First-principles data

## Be2Al2Si2P5N (P1), -3.6% uniaxial strain parallel to [100]
SevenNet-l3i5 (machine-learned potential) results
volume: 16 A^3/atom

## Al5Bi2As2Sb (R3m)
rSCAN results
remark: doubtful: the gap is so narrow that the bands may be inverted
directionally averaged hole effective mass (harmonic mean): 0.122 m0